Calculated properties

We ran HSE06 ΔSCF on r²SCAN+rVV10 geometries on a surface O atom (bonded to H and Si, and to Hf of the adsorbate; donating an H bond to O; 0.1 Å above the adsorbate-free surface's top heavy atom) beside the adsorbed product of the step O-H* + HfCl4 → O-HfCl3* + HCl on α-quartz SiO2(0001) with 9.7 geminal silanols per nm² (coverage 0.70 per nm²) (remark: its lab check passed, but had no case like this; the product may have lower forms) and found that its O 1s XPS binding energy referred to the vacuum level of the surface before adsorption and calibrated to a single measured peak is 539.09 eV and its binding energy offset of the oxygen 1s photoemission peak from the substrate's own peak is 1.11 eV.